At the PBEsol+DMFT level, Ti2AgAu (P2/m, monoclinic) (2 + 2 superlattice) shows a maximum PM-phase persistent d-shell moment of 0.639 μ_B, a largest instantaneous d-shell moment m_inst of 1.776 μ_B and a quasi-particle mass in units of the bare band mass of 1.647. According to PBEsol+DMFT, Ir3Co (I4/mmm, tetragonal) has a maximum PM-phase persistent d-shell moment of 0.499 μ_B, a largest instantaneous d-shell moment m_inst of 1.563 μ_B and a quasi-particle mass in units of the bare band mass of 1.331. At the PBEsol+DMFT level, Ni4InSb (F-43m, cubic) shows a maximum PM-phase persistent d-shell moment of 0.139 μ_B, a largest instantaneous d-shell moment m_inst of 1.009 μ_B and a quasi-particle mass in units of the bare band mass of 1.716. According to PBEsol+DMFT, Ta3Nb3Te2 (R32) (1 + 1 superlattice) has a maximum PM-phase persistent d-shell moment of 0.061 μ_B, a largest instantaneous d-shell moment m_inst of 1.720 μ_B and a quasi-particle mass in units of the bare band mass of 1.050. According to PBEsol+DMFT, TaNbZn4Tl2 (P4/mmm, tetragonal) (1 + 1 superlattice) has a maximum PM-phase persistent d-shell moment of 0.085 μ_B, a largest instantaneous d-shell moment m_inst of 1.759 μ_B and a quasi-particle mass in units of the bare band mass of 1.057. According to PBEsol+DMFT, RhNi3 (I4/mmm, tetragonal) has a maximum PM-phase persistent d-shell moment of 0.255 μ_B, a largest instantaneous d-shell moment m_inst of 1.233 μ_B and a quasi-particle mass in units of the bare band mass of 1.778. At the PBEsol+DMFT level, Ta3Rh (Pm-3n, cubic) shows a maximum PM-phase persistent d-shell moment of 0.000 μ_B, a largest instantaneous d-shell moment m_inst of 1.295 μ_B and a quasi-particle mass in units of the bare band mass of 1.024. According to PBEsol+DMFT, CoCu2Ni2 (I4mm) has a maximum PM-phase persistent d-shell moment of 1.116 μ_B, a largest instantaneous d-shell moment m_inst of 1.679 μ_B and a quasi-particle mass in units of the bare band mass of 2.527. According to PBEsol+DMFT, TaNbCo (P4/mbm, tetragonal) (1 + 1 superlattice) has a maximum PM-phase persistent d-shell moment of 0.088 μ_B, a largest instantaneous d-shell moment m_inst of 1.739 μ_B and a quasi-particle mass in units of the bare band mass of 1.121. According to PBEsol+DMFT, Fe2ZnSi (P4/mmm, tetragonal) has a maximum PM-phase persistent d-shell moment of 0.519 μ_B, a largest instantaneous d-shell moment m_inst of 1.705 μ_B and a quasi-particle mass in units of the bare band mass of 1.659. At the PBEsol+DMFT level, L12 PtCo3 shows a maximum PM-phase persistent d-shell moment of 0.900 μ_B, a largest instantaneous d-shell moment m_inst of 1.669 μ_B and a quasi-particle mass in units of the bare band mass of 2.356. At the PBEsol+DMFT level, ZrNbC (P-3m1, trigonal) (2 + 2 superlattice) shows a maximum PM-phase persistent d-shell moment of 0.067 μ_B, a largest instantaneous d-shell moment m_inst of 1.676 μ_B and a quasi-particle mass in units of the bare band mass of 1.031. According to PBEsol+DMFT, CaCoSi (P4/nmm, tetragonal) has a maximum PM-phase persistent d-shell moment of 0.070 μ_B, a largest instantaneous d-shell moment m_inst of 1.351 μ_B and a quasi-particle mass in units of the bare band mass of 1.129. At the PBEsol+DMFT level, MnNi2Pd2Cu3 (P4mm, tetragonal) (1 + 1 superlattice) shows a maximum PM-phase persistent d-shell moment of 3.671 μ_B and a largest instantaneous d-shell moment m_inst of 3.803 μ_B. At the PBEsol+DMFT level, CoPd3 (P6_3/mmc, hexagonal) shows a maximum PM-phase persistent d-shell moment of 1.874 μ_B and a largest instantaneous d-shell moment m_inst of 2.015 μ_B. According to PBEsol+DMFT, niobium diselenide (R3m, rhombohedral) has a maximum PM-phase persistent d-shell moment of 0.270 μ_B, a largest instantaneous d-shell moment m_inst of 1.716 μ_B and a quasi-particle mass in units of the bare band mass of 1.156. According to PBEsol+DMFT, Fe3CoPd2 (P2/m, monoclinic) has a maximum PM-phase persistent d-shell moment of 2.546 μ_B and a largest instantaneous d-shell moment m_inst of 2.774 μ_B. At the PBEsol+DMFT level, WMnO4 (Cmcm) (remark: not the ground state) shows a maximum PM-phase persistent d-shell moment of 4.811 μ_B and a largest instantaneous d-shell moment m_inst of 4.830 μ_B. At the PBEsol+DMFT level, Ti4Fe3Ir (P4/mmm, tetragonal) shows a maximum PM-phase persistent d-shell moment of 0.340 μ_B, a largest instantaneous d-shell moment m_inst of 1.694 μ_B and a quasi-particle mass in units of the bare band mass of 1.404. According to PBEsol+DMFT, VPd2 (Immm, orthorhombic) has a maximum PM-phase persistent d-shell moment of 0.637 μ_B, a largest instantaneous d-shell moment m_inst of 2.100 μ_B and a quasi-particle mass in units of the bare band mass of 1.492. According to PBEsol+DMFT, Fe2Co4ZnSi (P4/nmm) (2 + 2 superlattice) has a maximum PM-phase persistent d-shell moment of 2.507 μ_B and a largest instantaneous d-shell moment m_inst of 2.721 μ_B. According to PBEsol+DMFT, Pt2Pd2Fe3Co3 (Pmm2, orthorhombic) (1 + 1 superlattice) has a maximum PM-phase persistent d-shell moment of 2.505 μ_B and a largest instantaneous d-shell moment m_inst of 2.761 μ_B. According to PBEsol+DMFT, CMo2 (P-3m1, trigonal) has a maximum PM-phase persistent d-shell moment of 0.086 μ_B, a largest instantaneous d-shell moment m_inst of 1.748 μ_B and a quasi-particle mass in units of the bare band mass of 1.105. At the PBEsol+DMFT level, Li2TiCrSe4 (P2/m, monoclinic) shows a maximum PM-phase persistent d-shell moment of 3.510 μ_B and a largest instantaneous d-shell moment m_inst of 3.690 μ_B. According to PBEsol+DMFT, D03 Fe3Ge has a maximum PM-phase persistent d-shell moment of 2.353 μ_B and a largest instantaneous d-shell moment m_inst of 2.608 μ_B. At the PBEsol+DMFT level, vanadium disilicide (I4/mmm, tetragonal) shows a maximum PM-phase persistent d-shell moment of 0.166 μ_B, a largest instantaneous d-shell moment m_inst of 1.832 μ_B and a quasi-particle mass in units of the bare band mass of 1.187. At the PBEsol+DMFT level, MnPt4Ni3 (I4/mmm, tetragonal) shows a maximum PM-phase persistent d-shell moment of 3.678 μ_B and a largest instantaneous d-shell moment m_inst of 3.833 μ_B. According to PBEsol+DMFT, inverse Heusler Fe2NiAl has a maximum PM-phase persistent d-shell moment of 2.304 μ_B and a largest instantaneous d-shell moment m_inst of 2.599 μ_B. According to PBEsol+DMFT, Rh3Ir (I4/mmm) has a maximum PM-phase persistent d-shell moment of 0.128 μ_B, a largest instantaneous d-shell moment m_inst of 1.311 μ_B and a quasi-particle mass in units of the bare band mass of 1.162. At the PBEsol+DMFT level, HfFeIrGa (F-43m, cubic) shows a maximum PM-phase persistent d-shell moment of 0.183 μ_B, a largest instantaneous d-shell moment m_inst of 1.671 μ_B and a quasi-particle mass in units of the bare band mass of 1.439. At the PBEsol+DMFT level, CsTlPdSe2 (Imm2, orthorhombic) shows a maximum PM-phase persistent d-shell moment of 0.015 μ_B and a largest instantaneous d-shell moment m_inst of 0.799 μ_B. According to PBEsol+DMFT, 1T-chromium ditelluride has a maximum PM-phase persistent d-shell moment of 3.193 μ_B and a largest instantaneous d-shell moment m_inst of 3.447 μ_B.